Simulation summary

When SrAlGeH in P3m1 (-1% biaxial strain in the (10-10) plane) is calculated with MS2, the hole mass (harmonic mean over directions) is 1.132 m_e, the energy relative to the unstrained cell is 1.542 meV/atom and the mean in-plane stress, positive in tension is -1.130 GPa.